Formula & Symmetry & System & Method & Result \\
\hline
As$_{3}$S$_{6}$Sc & R3m & cell parameters taken from ScAs$_{3}$Se$_{6}$ & rVV10 & lowest optical phonon frequency at Γ (imaginary shown as negative) -123.8 cm^-1 \\
Rb4SeTe & R-3m & -3.6% biaxial strain in the (11-20) plane & GW (G0W0@r²SCAN) & calculated energy band gap 3.40 eV \\